Relaxed structures from a DFT study of these cases:
- a 2-atom Sn cluster on Ru(0001), with a full layer of H in fcc hollows
- a single Sn adatom on Ru(0001), with a full layer of H in fcc hollows
- a 3-atom Sn cluster on Ru(0001), with a full layer of H in fcc hollows
- a 4-atom Sn cluster on Ru(0001), with a full layer of H in fcc hollows
- a 5-atom Sn cluster on Ru(0001), with a full layer of H in fcc hollows
- a 6-atom Sn cluster on Ru(0001), with a full layer of H in fcc hollows

They can include metastable forms and reference structures, such as a clean host or a free molecule. Learned potentials proposed many of the starting structures, and made any amorphous part.

A slab (H16Ru64Sn3), relaxed in r2SCAN+rVV10 with the first 32 atoms held:
83
Lattice="10.788 0 0 -5.394 9.3427 0 0 0 25.9" pbc="T T F"
Ru -0.002 1.559 2
Ru 2.695 1.559 2
Ru 5.392 1.559 2
Ru 8.089 1.559 2
Ru -1.35 3.894 2
Ru 1.347 3.894 2
Ru 4.044 3.894 2
Ru 6.741 3.894 2
Ru -2.699 6.23 2
Ru -0.002 6.23 2
Ru 2.695 6.23 2
Ru 5.392 6.23 2
Ru -4.047 8.566 2
Ru -1.35 8.566 2
Ru 1.347 8.566 2
Ru 4.044 8.566 2
Ru 1.347 0.78 4.126
Ru 4.044 0.78 4.126
Ru 6.741 0.78 4.126
Ru 9.438 0.78 4.126
Ru -0.002 3.116 4.126
Ru 2.695 3.116 4.126
Ru 5.392 3.116 4.126
Ru 8.089 3.116 4.126
Ru -1.35 5.452 4.126
Ru 1.347 5.452 4.126
Ru 4.044 5.452 4.126
Ru 6.741 5.452 4.126
Ru -2.699 7.787 4.126
Ru -0.002 7.787 4.126
Ru 2.695 7.787 4.126
Ru 5.392 7.787 4.126
Ru 0.002 1.567 6.225
Ru 2.693 1.56 6.213
Ru 5.381 1.568 6.225
Ru 8.085 1.562 6.214
Ru -1.345 3.899 6.23
Ru 1.349 3.894 6.236
Ru 4.04 3.895 6.232
Ru 6.723 3.907 6.245
Ru -2.712 6.235 6.229
Ru -0.01 6.235 6.204
Ru 2.689 6.231 6.226
Ru 5.408 6.237 6.231
Ru -4.043 8.561 6.228
Ru -1.362 8.562 6.219
Ru 1.348 8.56 6.209
Ru 4.044 8.559 6.234
Ru 1.336 0.796 8.331
Ru 4.049 0.776 8.334
Ru 6.751 0.781 8.318
Ru 9.39 0.814 8.315
Ru -0.02 3.122 8.341
Ru 8.114 3.093 8.321
Ru -1.324 5.438 8.314
Ru 0.021 7.792 8.308
Ru 2.644 7.819 8.328
Ru 2.681 3.114 8.422
Ru 5.411 3.081 8.369
Ru 1.344 5.457 8.36
Ru 4.019 5.485 8.351
Ru 5.397 7.791 8.393
Ru 6.728 5.452 8.471
Ru -2.707 7.809 8.456
H 5.417 0.054 9.348
H 10.7 0.06 9.317
H 4.052 3.982 9.289
H -2.638 4.668 9.341
H -1.312 6.988 9.344
H 3.98 7.138 9.344
H 8.069 0.007 9.387
H 3.924 2.147 9.446
H -1.346 2.34 9.398
H 1.366 2.31 9.405
H 6.728 2.255 9.385
H 0 4.708 9.379
H 1.319 6.984 9.39
H 6.171 4.244 9.559
H -3.331 6.628 9.59
H -2.011 8.983 9.557
Sn 2.43 4.708 10.686
Sn -3.891 8.837 10.747
Sn 5.383 6.12 10.766

A slab (H16Ru64Sn3), relaxed in r2SCAN+rVV10 with the first 32 atoms held:
83
Lattice="10.788 0 0 -5.394 9.3427 0 0 0 25.9" pbc="T T F"
Ru -0.002 1.559 2
Ru 2.695 1.559 2
Ru 5.392 1.559 2
Ru 8.089 1.559 2
Ru -1.35 3.894 2
Ru 1.347 3.894 2
Ru 4.044 3.894 2
Ru 6.741 3.894 2
Ru -2.699 6.23 2
Ru -0.002 6.23 2
Ru 2.695 6.23 2
Ru 5.392 6.23 2
Ru -4.047 8.566 2
Ru -1.35 8.566 2
Ru 1.347 8.566 2
Ru 4.044 8.566 2
Ru 1.347 0.78 4.126
Ru 4.044 0.78 4.126
Ru 6.741 0.78 4.126
Ru 9.438 0.78 4.126
Ru -0.002 3.116 4.126
Ru 2.695 3.116 4.126
Ru 5.392 3.116 4.126
Ru 8.089 3.116 4.126
Ru -1.35 5.452 4.126
Ru 1.347 5.452 4.126
Ru 4.044 5.452 4.126
Ru 6.741 5.452 4.126
Ru -2.699 7.787 4.126
Ru -0.002 7.787 4.126
Ru 2.695 7.787 4.126
Ru 5.392 7.787 4.126
Ru -0.001 1.559 6.22
Ru 2.699 1.56 6.224
Ru 5.386 1.559 6.209
Ru 8.089 1.568 6.231
Ru -1.347 3.891 6.248
Ru 1.346 3.891 6.218
Ru 4.042 3.896 6.215
Ru 6.739 3.889 6.236
Ru -2.696 6.235 6.236
Ru -0.018 6.224 6.222
Ru 2.714 6.206 6.221
Ru -4.054 8.564 6.227
Ru -1.351 8.569 6.219
Ru 1.323 8.581 6.215
Ru 4.081 8.562 6.216
Ru 5.377 6.243 6.251
H 1.335 7.012 7.438
H 2.71 9.328 7.477
Ru 1.37 0.797 8.33
Ru 4.032 0.786 8.332
Ru 0.002 3.109 8.336
Ru 2.692 3.099 8.33
Ru 5.381 3.105 8.325
Ru 8.087 3.148 8.345
Ru -1.379 5.438 8.338
Ru 6.757 5.442 8.326
Ru -2.698 7.789 8.33
Ru 6.701 0.822 8.42
Ru 1.341 5.419 8.427
Ru 4.058 5.44 8.37
Ru -0.045 7.791 8.441
Ru 5.425 7.757 8.423
Ru 9.463 0.82 8.473
Ru 2.7 7.748 8.479
H 2.688 0.013 9.376
H 5.364 0.02 9.416
H 0.137 0.117 9.414
H 1.364 2.334 9.384
H 4.035 2.344 9.379
H 6.686 2.338 9.407
H -1.312 2.352 9.427
H 0.027 4.631 9.396
H 2.698 4.639 9.387
H 5.352 4.631 9.368
H 8.084 4.672 9.405
H -4.025 7.042 9.406
H -1.373 7.052 9.412
H 4.021 8.532 9.361
Sn 7.939 0.347 10.741
Sn 4.283 6.687 10.724
Sn 1.129 6.872 10.705

A slab (H16Ru64Sn3), relaxed in r2SCAN+rVV10 with the first 32 atoms held:
83
Lattice="10.788 0 0 -5.394 9.3427 0 0 0 25.9" pbc="T T F"
Ru -0.002 1.559 2
Ru 2.695 1.559 2
Ru 5.392 1.559 2
Ru 8.089 1.559 2
Ru -1.35 3.894 2
Ru 1.347 3.894 2
Ru 4.044 3.894 2
Ru 6.741 3.894 2
Ru -2.699 6.23 2
Ru -0.002 6.23 2
Ru 2.695 6.23 2
Ru 5.392 6.23 2
Ru -4.047 8.566 2
Ru -1.35 8.566 2
Ru 1.347 8.566 2
Ru 4.044 8.566 2
Ru 1.347 0.78 4.126
Ru 4.044 0.78 4.126
Ru 6.741 0.78 4.126
Ru 9.438 0.78 4.126
Ru -0.002 3.116 4.126
Ru 2.695 3.116 4.126
Ru 5.392 3.116 4.126
Ru 8.089 3.116 4.126
Ru -1.35 5.452 4.126
Ru 1.347 5.452 4.126
Ru 4.044 5.452 4.126
Ru 6.741 5.452 4.126
Ru -2.699 7.787 4.126
Ru -0.002 7.787 4.126
Ru 2.695 7.787 4.126
Ru 5.392 7.787 4.126
Ru 0.032 1.579 6.208
Ru 2.694 1.562 6.219
Ru 5.392 1.561 6.218
Ru 8.055 1.579 6.207
Ru -1.351 3.903 6.23
Ru 1.348 3.894 6.219
Ru 4.043 3.895 6.244
Ru 6.738 3.893 6.218
Ru -2.703 6.229 6.241
Ru 0.001 6.229 6.241
Ru 2.697 6.229 6.22
Ru 5.389 6.23 6.22
Ru 4.043 8.527 6.208
Ru -4.041 8.562 6.231
Ru -1.351 8.57 6.241
Ru 1.339 8.562 6.231
H 8.099 0.01 7.464
H 10.775 0.008 7.465
H 9.436 2.325 7.464
Ru 4.043 0.79 8.33
Ru 2.701 3.12 8.339
Ru 5.385 3.12 8.339
Ru 1.354 5.447 8.331
Ru 4.043 5.445 8.34
Ru 6.732 5.447 8.33
Ru -1.351 5.484 8.337
Ru -2.671 7.771 8.336
Ru -0.03 7.772 8.336
Ru 1.387 0.79 8.444
Ru 6.699 0.791 8.444
Ru 0.027 3.147 8.442
Ru 8.059 3.146 8.444
Ru 2.683 7.748 8.442
Ru 5.404 7.748 8.444
Ru 9.437 0.781 8.5
H 2.718 0.045 9.406
H 5.37 0.045 9.406
H 1.374 2.354 9.434
H 4.043 2.352 9.377
H 6.712 2.354 9.434
H 0.045 4.671 9.406
H 2.707 4.666 9.378
H 5.38 4.666 9.377
H 8.04 4.671 9.406
H -1.351 7.009 9.41
H 1.372 6.969 9.406
H 4.043 6.977 9.434
H 6.715 6.967 9.407
Sn -1.352 2.608 10.708
Sn -5.167 9.212 10.709
Sn 2.46 9.211 10.708

A slab (H16Ru64Sn3), relaxed in r2SCAN+rVV10 with the first 32 atoms held:
83
Lattice="10.788 0 0 -5.394 9.3427 0 0 0 25.9" pbc="T T F"
Ru -0.002 1.559 2
Ru 2.695 1.559 2
Ru 5.392 1.559 2
Ru 8.089 1.559 2
Ru -1.35 3.894 2
Ru 1.347 3.894 2
Ru 4.044 3.894 2
Ru 6.741 3.894 2
Ru -2.699 6.23 2
Ru -0.002 6.23 2
Ru 2.695 6.23 2
Ru 5.392 6.23 2
Ru -4.047 8.566 2
Ru -1.35 8.566 2
Ru 1.347 8.566 2
Ru 4.044 8.566 2
Ru 1.347 0.78 4.126
Ru 4.044 0.78 4.126
Ru 6.741 0.78 4.126
Ru 9.438 0.78 4.126
Ru -0.002 3.116 4.126
Ru 2.695 3.116 4.126
Ru 5.392 3.116 4.126
Ru 8.089 3.116 4.126
Ru -1.35 5.452 4.126
Ru 1.347 5.452 4.126
Ru 4.044 5.452 4.126
Ru 6.741 5.452 4.126
Ru -2.699 7.787 4.126
Ru -0.002 7.787 4.126
Ru 2.695 7.787 4.126
Ru 5.392 7.787 4.126
Ru 0.009 1.564 6.216
Ru 2.686 1.561 6.218
Ru 5.38 1.584 6.207
Ru 8.098 1.588 6.214
Ru -1.356 3.89 6.241
Ru 1.344 3.894 6.237
Ru 4.053 3.891 6.229
Ru 6.741 3.877 6.237
Ru -2.692 6.239 6.235
Ru 0.005 6.225 6.216
Ru 2.684 6.226 6.215
Ru 5.385 6.241 6.224
Ru 1.344 8.542 6.215
Ru -4.047 8.572 6.248
Ru -1.364 8.555 6.221
Ru 4.054 8.555 6.229
H 2.66 9.331 7.449
H 0.013 9.337 7.456
Ru 2.72 3.147 8.323
Ru 5.39 3.147 8.348
Ru 8.064 3.156 8.344
Ru 4.051 5.443 8.327
Ru -1.353 5.454 8.332
Ru 1.344 5.453 8.34
Ru 6.736 5.454 8.324
Ru 5.412 7.74 8.337
Ru -2.716 7.766 8.339
Ru 1.349 0.783 8.397
Ru 4.026 0.804 8.411
Ru 9.445 0.795 8.409
Ru -0.001 3.131 8.398
Ru 2.711 7.745 8.444
Ru -0.021 7.75 8.446
Ru 6.735 0.808 8.479
H 2.671 0.063 9.411
H 4.001 2.333 9.407
H 6.743 2.336 9.43
H -1.387 2.441 9.382
H 1.458 2.411 9.351
H -2.697 4.676 9.383
H 0.008 4.652 9.396
H 2.694 4.659 9.378
H 5.383 4.673 9.382
H -1.321 6.991 9.428
H 1.335 6.991 9.439
H 4.027 6.986 9.42
H 6.737 7.005 9.4
H -5.327 9.263 9.363
Sn 2.791 9.233 10.684
Sn -0.23 9.296 10.68
Sn 0.105 1.608 10.831

A slab (H16Ru64Sn3), relaxed in RPBE with the first 32 atoms held:
83
Lattice="10.788 0 0 -5.394 9.3427 0 0 0 25.9" pbc="T T F"
Ru -0.002 1.559 2
Ru 2.695 1.559 2
Ru 5.392 1.559 2
Ru 8.089 1.559 2
Ru -1.35 3.894 2
Ru 1.347 3.894 2
Ru 4.044 3.894 2
Ru 6.741 3.894 2
Ru -2.699 6.23 2
Ru -0.002 6.23 2
Ru 2.695 6.23 2
Ru 5.392 6.23 2
Ru -4.047 8.566 2
Ru -1.35 8.566 2
Ru 1.347 8.566 2
Ru 4.044 8.566 2
Ru 1.347 0.78 4.126
Ru 4.044 0.78 4.126
Ru 6.741 0.78 4.126
Ru 9.438 0.78 4.126
Ru -0.002 3.116 4.126
Ru 2.695 3.116 4.126
Ru 5.392 3.116 4.126
Ru 8.089 3.116 4.126
Ru -1.35 5.452 4.126
Ru 1.347 5.452 4.126
Ru 4.044 5.452 4.126
Ru 6.741 5.452 4.126
Ru -2.699 7.787 4.126
Ru -0.002 7.787 4.126
Ru 2.695 7.787 4.126
Ru 5.392 7.787 4.126
Ru 0.029 1.577 6.256
Ru 2.695 1.561 6.264
Ru 5.393 1.561 6.264
Ru 8.059 1.577 6.256
Ru -1.35 3.901 6.278
Ru 1.349 3.893 6.264
Ru 4.044 3.894 6.294
Ru 6.739 3.893 6.264
Ru -2.702 6.228 6.29
Ru 0.001 6.228 6.29
Ru 2.697 6.229 6.264
Ru 5.39 6.229 6.264
Ru 4.044 8.53 6.256
Ru -4.041 8.562 6.278
Ru -1.35 8.569 6.29
Ru 1.341 8.562 6.278
H 8.101 0.009 7.549
H 10.775 0.008 7.549
H 9.438 2.324 7.549
Ru 4.044 0.788 8.42
Ru 2.698 3.118 8.429
Ru 5.389 3.118 8.429
Ru 1.354 5.448 8.42
Ru 4.044 5.448 8.429
Ru 6.734 5.448 8.42
Ru -1.35 5.48 8.43
Ru -2.674 7.773 8.429
Ru -0.026 7.773 8.43
Ru 1.386 0.791 8.548
Ru 6.702 0.791 8.548
Ru 0.028 3.144 8.548
Ru 8.06 3.144 8.548
Ru 2.685 7.748 8.548
Ru 5.402 7.748 8.548
Ru 9.438 0.78 8.618
H 2.724 0.043 9.523
H 5.364 0.043 9.523
H 4.044 2.353 9.482
H 0.048 4.677 9.523
H 2.709 4.665 9.482
H 5.379 4.665 9.482
H 8.04 4.677 9.524
H -1.35 7.008 9.514
H 1.368 6.964 9.523
H 6.719 6.964 9.523
H 1.374 2.353 9.561
H 6.714 2.353 9.561
H 4.044 6.977 9.561
Sn -1.35 2.641 10.878
Sn -5.132 9.192 10.878
Sn 2.432 9.192 10.878

A slab (H16Ru64Sn3), relaxed in PBEsol with the first 32 atoms held:
83
Lattice="10.788 0 0 -5.394 9.3427 0 0 0 25.9" pbc="T T F"
Ru -0.002 1.559 2
Ru 2.695 1.559 2
Ru 5.392 1.559 2
Ru 8.089 1.559 2
Ru -1.35 3.894 2
Ru 1.347 3.894 2
Ru 4.044 3.894 2
Ru 6.741 3.894 2
Ru -2.699 6.23 2
Ru -0.002 6.23 2
Ru 2.695 6.23 2
Ru 5.392 6.23 2
Ru -4.047 8.566 2
Ru -1.35 8.566 2
Ru 1.347 8.566 2
Ru 4.044 8.566 2
Ru 1.347 0.78 4.126
Ru 4.044 0.78 4.126
Ru 6.741 0.78 4.126
Ru 9.438 0.78 4.126
Ru -0.002 3.116 4.126
Ru 2.695 3.116 4.126
Ru 5.392 3.116 4.126
Ru 8.089 3.116 4.126
Ru -1.35 5.452 4.126
Ru 1.347 5.452 4.126
Ru 4.044 5.452 4.126
Ru 6.741 5.452 4.126
Ru -2.699 7.787 4.126
Ru -0.002 7.787 4.126
Ru 2.695 7.787 4.126
Ru 5.392 7.787 4.126
Ru 0.033 1.579 6.204
Ru 2.698 1.561 6.214
Ru 5.391 1.562 6.214
Ru 8.055 1.579 6.204
Ru -1.35 3.906 6.224
Ru 1.35 3.894 6.214
Ru 4.044 3.894 6.235
Ru 6.738 3.895 6.214
Ru -2.7 6.229 6.235
Ru 0.001 6.229 6.235
Ru 2.697 6.227 6.214
Ru 5.391 6.227 6.214
Ru 4.044 8.525 6.204
Ru -4.037 8.559 6.224
Ru -1.35 8.568 6.235
Ru 1.337 8.559 6.224
H 8.097 0.005 7.444
H 10.779 0.006 7.443
H 9.438 2.329 7.443
Ru 4.044 0.787 8.323
Ru 2.701 3.119 8.326
Ru 5.388 3.119 8.327
Ru 1.354 5.447 8.322
Ru 4.044 5.445 8.327
Ru 6.735 5.447 8.323
Ru -1.35 5.481 8.332
Ru -2.673 7.772 8.332
Ru -0.027 7.772 8.332
Ru 1.39 0.794 8.418
Ru 6.698 0.794 8.418
Ru 0.032 3.146 8.419
Ru 8.056 3.146 8.419
Ru 2.686 7.743 8.42
Ru 5.402 7.743 8.419
Ru 9.438 0.78 8.473
H 2.718 0.036 9.397
H 5.37 0.035 9.397
H 4.044 2.35 9.364
H 1.373 2.352 9.426
H 6.716 2.352 9.426
H 0.039 4.676 9.397
H 2.707 4.666 9.364
H 5.382 4.667 9.364
H 8.049 4.676 9.397
H -1.35 7.008 9.398
H 1.365 6.971 9.397
H 4.044 6.979 9.426
H 6.723 6.972 9.397
Sn -1.35 2.599 10.68
Sn -5.167 9.213 10.679
Sn 2.469 9.213 10.68

A slab (H16Ru64Sn3, net moment 0.7 μB), relaxed in RPBE with the first 32 atoms held:
83
Lattice="10.788 0 0 -5.394 9.3427 0 0 0 25.9" pbc="T T F"
Ru -0.002 1.559 2
Ru 2.695 1.559 2
Ru 5.392 1.559 2
Ru 8.089 1.559 2
Ru -1.35 3.894 2
Ru 1.347 3.894 2
Ru 4.044 3.894 2
Ru 6.741 3.894 2
Ru -2.699 6.23 2
Ru -0.002 6.23 2
Ru 2.695 6.23 2
Ru 5.392 6.23 2
Ru -4.047 8.566 2
Ru -1.35 8.566 2
Ru 1.347 8.566 2
Ru 4.044 8.566 2
Ru 1.347 0.78 4.126
Ru 4.044 0.78 4.126
Ru 6.741 0.78 4.126
Ru 9.438 0.78 4.126
Ru -0.002 3.116 4.126
Ru 2.695 3.116 4.126
Ru 5.392 3.116 4.126
Ru 8.089 3.116 4.126
Ru -1.35 5.452 4.126
Ru 1.347 5.452 4.126
Ru 4.044 5.452 4.126
Ru 6.741 5.452 4.126
Ru -2.699 7.787 4.126
Ru -0.002 7.787 4.126
Ru 2.695 7.787 4.126
Ru 5.392 7.787 4.126
Ru 0.003 1.545 6.275
Ru 2.695 1.545 6.3
Ru 5.388 1.545 6.275
Ru 8.089 1.548 6.284
Ru -1.348 3.895 6.255
Ru 1.346 3.893 6.272
Ru 4.044 3.893 6.272
Ru 6.738 3.895 6.255
Ru -2.699 6.233 6.276
Ru 0 6.23 6.278
Ru 2.695 6.229 6.279
Ru 5.39 6.23 6.278
Ru -4.042 8.574 6.278
Ru -1.356 8.574 6.278
Ru 1.348 8.564 6.27
Ru 4.042 8.564 6.27
Ru 6.756 0.769 8.438
Ru 9.422 0.768 8.438
Ru -0.007 3.146 8.402
Ru 5.397 3.145 8.402
Ru 8.089 3.135 8.409
Ru 2.695 3.165 8.41
Ru -1.35 5.406 8.408
Ru 1.355 5.446 8.433
Ru 4.036 5.446 8.433
Ru 6.74 5.405 8.408
Ru 2.695 7.781 8.43
Ru -2.699 7.793 8.453
Ru 0.007 7.784 8.46
Ru 5.383 7.784 8.46
Ru 1.333 0.771 8.592
Ru 4.058 0.771 8.591
H -1.378 6.884 9.446
H 6.768 6.884 9.446
H 6.83 2.34 9.456
H 9.348 2.34 9.456
H 1.377 2.391 9.467
H 4.013 2.391 9.467
H -0.007 4.677 9.49
H 2.695 4.684 9.504
H 5.397 4.677 9.49
H 8.089 4.667 9.495
H 1.344 7.007 9.489
H 4.046 7.007 9.489
H 2.695 9.328 9.52
H 2.696 0.75 9.742
H -0.051 0.953 9.658
H 5.441 0.952 9.657
Sn -4.392 8.59 10.881
Sn -1.007 8.591 10.882
Sn -2.7 8.388 13.251

A slab (H16Ru64Sn3, net moment 0.6 μB), relaxed in PBEsol with the first 32 atoms held:
83
Lattice="10.788 0 0 -5.394 9.3427 0 0 0 25.9" pbc="T T F"
Ru -0.002 1.559 2
Ru 2.695 1.559 2
Ru 5.392 1.559 2
Ru 8.089 1.559 2
Ru -1.35 3.894 2
Ru 1.347 3.894 2
Ru 4.044 3.894 2
Ru 6.741 3.894 2
Ru -2.699 6.23 2
Ru -0.002 6.23 2
Ru 2.695 6.23 2
Ru 5.392 6.23 2
Ru -4.047 8.566 2
Ru -1.35 8.566 2
Ru 1.347 8.566 2
Ru 4.044 8.566 2
Ru 1.347 0.78 4.126
Ru 4.044 0.78 4.126
Ru 6.741 0.78 4.126
Ru 9.438 0.78 4.126
Ru -0.002 3.116 4.126
Ru 2.695 3.116 4.126
Ru 5.392 3.116 4.126
Ru 8.089 3.116 4.126
Ru -1.35 5.452 4.126
Ru 1.347 5.452 4.126
Ru 4.044 5.452 4.126
Ru 6.741 5.452 4.126
Ru -2.699 7.787 4.126
Ru -0.002 7.787 4.126
Ru 2.695 7.787 4.126
Ru 5.392 7.787 4.126
Ru 0.001 1.548 6.22
Ru 5.39 1.548 6.22
Ru 8.089 1.548 6.231
Ru 2.695 1.551 6.237
Ru -1.348 3.895 6.202
Ru 1.346 3.896 6.217
Ru 4.045 3.896 6.217
Ru 6.738 3.895 6.202
Ru -2.699 6.233 6.221
Ru 0 6.228 6.222
Ru 2.695 6.231 6.226
Ru 5.391 6.228 6.223
Ru -4.042 8.573 6.225
Ru -1.356 8.573 6.225
Ru 1.349 8.564 6.218
Ru 4.041 8.564 6.218
Ru 6.762 0.765 8.335
Ru 9.417 0.765 8.335
Ru 8.089 3.141 8.304
Ru -0.009 3.15 8.307
Ru 2.695 3.175 8.31
Ru 5.4 3.15 8.307
Ru -1.35 5.402 8.307
Ru 1.353 5.447 8.328
Ru 4.037 5.447 8.328
Ru 6.74 5.402 8.307
Ru 0.011 7.783 8.345
Ru 2.695 7.784 8.33
Ru 5.38 7.783 8.346
Ru 1.336 0.775 8.432
Ru 4.054 0.775 8.432
Ru -2.699 7.792 8.353
H 6.833 2.34 9.333
H 9.345 2.34 9.334
H 1.387 2.395 9.331
H 4.003 2.395 9.331
H -1.365 6.885 9.314
H 6.755 6.885 9.314
H -0.006 4.678 9.375
H 2.695 4.684 9.385
H 5.397 4.678 9.375
H 8.089 4.666 9.379
H 1.342 7.008 9.366
H 4.048 7.008 9.366
H 2.695 9.326 9.409
H -0.038 1.053 9.489
H 5.429 1.055 9.488
H 2.695 0.788 9.572
Sn -4.362 8.636 10.662
Sn -1.034 8.636 10.662
Sn -2.698 8.446 12.969

A slab (H16Ru64Sn4), relaxed in r2SCAN+rVV10 with the first 32 atoms held:
84
Lattice="10.788 0 0 -5.394 9.3427 0 0 0 25.9" pbc="T T F"
Ru -0.002 1.559 2
Ru 2.695 1.559 2
Ru 5.392 1.559 2
Ru 8.089 1.559 2
Ru -1.35 3.894 2
Ru 1.347 3.894 2
Ru 4.044 3.894 2
Ru 6.741 3.894 2
Ru -2.699 6.23 2
Ru -0.002 6.23 2
Ru 2.695 6.23 2
Ru 5.392 6.23 2
Ru -4.047 8.566 2
Ru -1.35 8.566 2
Ru 1.347 8.566 2
Ru 4.044 8.566 2
Ru 1.347 0.78 4.126
Ru 4.044 0.78 4.126
Ru 6.741 0.78 4.126
Ru 9.438 0.78 4.126
Ru -0.002 3.116 4.126
Ru 2.695 3.116 4.126
Ru 5.392 3.116 4.126
Ru 8.089 3.116 4.126
Ru -1.35 5.452 4.126
Ru 1.347 5.452 4.126
Ru 4.044 5.452 4.126
Ru 6.741 5.452 4.126
Ru -2.699 7.787 4.126
Ru -0.002 7.787 4.126
Ru 2.695 7.787 4.126
Ru 5.392 7.787 4.126
Ru -0.002 1.559 6.246
Ru 2.689 1.566 6.234
Ru 5.391 1.561 6.202
Ru 8.098 1.559 6.233
Ru -1.353 3.886 6.234
Ru 1.343 3.887 6.233
Ru 4.039 3.895 6.22
Ru 6.742 3.891 6.22
Ru -2.7 6.229 6.203
Ru -0.001 6.235 6.218
Ru 2.698 6.23 6.203
Ru 5.395 6.234 6.221
Ru -4.052 8.573 6.233
Ru -1.347 8.563 6.218
Ru 1.343 8.564 6.218
Ru 4.053 8.568 6.233
Ru 4.058 0.774 8.343
Ru 6.67 0.789 8.31
Ru 5.379 3.07 8.321
Ru -1.352 5.467 8.344
Ru 1.39 5.508 8.309
Ru 4.011 5.486 8.322
Ru 6.787 5.463 8.322
Ru -2.67 7.722 8.309
Ru -0.002 7.788 8.333
Ru 2.683 7.778 8.343
Ru 1.341 0.79 8.404
Ru 9.448 0.781 8.403
Ru -0.007 3.106 8.403
Ru 2.716 3.107 8.444
Ru 8.085 3.139 8.442
Ru 5.374 7.773 8.444
H 5.39 4.673 9.263
H 0.023 4.792 9.31
H -2.61 9.263 9.309
H 2.577 9.307 9.31
H 5.371 -0.001 9.392
H 6.657 2.294 9.39
H 2.702 4.764 9.39
H -3.972 6.96 9.389
H -1.336 6.99 9.392
H 1.354 7.029 9.391
H 8.662 1.928 9.531
H 1.38 3.216 9.533
H -4.657 8.88 9.533
H 4.07 3.176 9.551
H 7.341 4.269 9.551
H 4.76 6.563 9.55
Sn -0.005 1.562 10.746
Sn 3.058 1.62 10.757
Sn -1.593 4.185 10.756
Sn 3.915 8.217 10.756

A slab (H16Ru64Sn4), relaxed in r2SCAN+rVV10 with the first 32 atoms held:
84
Lattice="10.788 0 0 -5.394 9.3427 0 0 0 25.9" pbc="T T F"
Ru -0.002 1.559 2
Ru 2.695 1.559 2
Ru 5.392 1.559 2
Ru 8.089 1.559 2
Ru -1.35 3.894 2
Ru 1.347 3.894 2
Ru 4.044 3.894 2
Ru 6.741 3.894 2
Ru -2.699 6.23 2
Ru -0.002 6.23 2
Ru 2.695 6.23 2
Ru 5.392 6.23 2
Ru -4.047 8.566 2
Ru -1.35 8.566 2
Ru 1.347 8.566 2
Ru 4.044 8.566 2
Ru 1.347 0.78 4.126
Ru 4.044 0.78 4.126
Ru 6.741 0.78 4.126
Ru 9.438 0.78 4.126
Ru -0.002 3.116 4.126
Ru 2.695 3.116 4.126
Ru 5.392 3.116 4.126
Ru 8.089 3.116 4.126
Ru -1.35 5.452 4.126
Ru 1.347 5.452 4.126
Ru 4.044 5.452 4.126
Ru 6.741 5.452 4.126
Ru -2.699 7.787 4.126
Ru -0.002 7.787 4.126
Ru 2.695 7.787 4.126
Ru 5.392 7.787 4.126
Ru -0.006 1.557 6.219
Ru 2.705 1.56 6.234
Ru 5.387 1.566 6.233
Ru 8.093 1.556 6.218
Ru -1.351 3.897 6.201
Ru 1.355 3.896 6.233
Ru 4.044 3.895 6.245
Ru 6.734 3.902 6.234
Ru -2.704 6.23 6.22
Ru 0.001 6.226 6.22
Ru 2.692 6.221 6.234
Ru 5.389 6.222 6.234
Ru -4.045 8.566 6.201
Ru -1.348 8.57 6.22
Ru 1.345 8.564 6.202
Ru 4.044 8.57 6.219
Ru 6.769 0.714 8.307
Ru 1.335 0.769 8.343
Ru 9.438 0.78 8.335
Ru -0.074 3.125 8.306
Ru 8.105 3.111 8.344
Ru -1.362 5.404 8.32
Ru -2.734 7.822 8.321
Ru 0.046 7.801 8.32
Ru 2.692 7.803 8.343
Ru 5.435 7.845 8.306
Ru 4.025 0.765 8.444
Ru 2.706 3.117 8.402
Ru 5.385 3.126 8.403
Ru 4.038 5.441 8.403
Ru 6.761 5.443 8.447
Ru 1.343 5.475 8.448
H 1.234 2.3 9.303
H 6.831 2.258 9.306
H -1.351 7.006 9.258
H 4.068 7.124 9.304
H 0.002 0.03 9.391
H 9.413 2.328 9.391
H -0.079 4.643 9.388
H -4.036 7.091 9.388
H 0.073 9.29 9.39
H 2.716 9.328 9.391
H 4.791 1.866 9.531
H 1.912 4.263 9.534
H -2.664 5.506 9.547
H 5.427 5.554 9.534
H 0.607 6.617 9.55
H -1.983 8.896 9.55
Sn 4.042 3.891 10.744
Sn 2.565 1.208 10.755
Sn 7.102 3.956 10.758
Sn 2.463 6.514 10.757
